First-principles data

Compound	Symmetry	Case	lab value	Method	Result
Fe2CoPd intermetallic	No. 123	+4.5% [100]/[001] shear strain	-	WC	net magnetic moment 1.8 μB per atom
AuCdSn2 intermetallic	No. 187	-2.4% [11-20] uniaxial strain	-	optB88-vdW	density of states within about 0.2 eV of the Fermi level 0.473 states/eV per atom
AuAgIn6 intermetallic	No. 166	-	-	DFT (PBE)	density 7.896 g/cm³; mean distance to the nearest neighbour 2.969 Å; lattice constant a 4.681 Å; lattice constant c 33.04 Å; mean distance from the In site to its 6 nearest neighbours 3.093 Å
cadmium selenide (CdSe)	No. 154	lattice fixed to that of HgSe	unstrained CdSe (P63mc): band gap = 1.8 eV (0 K)	PBE+D3(BJ)	calculated smallest direct gap 0.752 eV